Calculated properties

formula; case; theory; result
InSb model cluster InCl2(H2O)-SbH2 at the first transition state of its indium–antimony bond cleavage by HCl in aqueous medium; "3 further explicit waters, etchant at 1 mol/L, its parts already together, a path on which the metal first binds the new group; at this point: In-Cl forms"; B3LYP-D4/C-PCM; "d(In–Sb) for the bond to the leaving group 2.784 angstrom; imaginary frequency magnitude 55 cm-1; length of the forming In–Cl bond 3.085 angstrom; ∠(forming bond, bond to LG) 85 degrees"
aqueous-phase InCl2(H2O)-SbH2; before reaction begins at the bond denoted by the dash; B3LYP-D4/C-PCM; d(In–Sb) for the bond to the leaving group 2.784 angstrom